According to r²SCAN+rVV10, Cd2ZrF8·6H2O (C2/c) has a Cd 4d electron count per atom (filled states) of 10, an occupied Cd 4d band center relative to the valence band maximum of -5.13 eV, a Zr 4d electron count per atom (filled states) of 1.5, an occupied Zr 4d band center relative to the valence band maximum of -3.51 eV, an O 2p electron count per atom (filled states) of 5.1 and an occupied O 2p band center relative to the valence band maximum of -3.25 eV.
At the DFT-r2SCAN level, La2B3Cl (P-6m2, no. 187) shows a Cl 3p electron count per atom (filled states) of 5.3 and a band center ε_3p − EF of occupied Cl states of -6.98 eV.
At the DFT-r2SCAN level, elpasolite Cs2KAlF6 (Fm-3m, no. 225) shows a F 2p electron count per atom (filled states) of 5.8 and an occupied F 2p band center relative to the valence band maximum of -1.09 eV.
According to DFT-r2SCAN, Ba4Cr2NbS9 (P321, no. 150) has a Ba 5p electron count per atom (filled states) of 6.0, an occupied Ba 5p band center relative to the valence band maximum of -13.50 eV, a Cr 3d electron count per atom (filled states) of 4.7, an occupied Cr 3d band center relative to the valence band maximum of -2.96 eV, a Nb 4d electron count per atom (filled states) of 3.9 and a S 3p electron count per atom (filled states) of 5.0.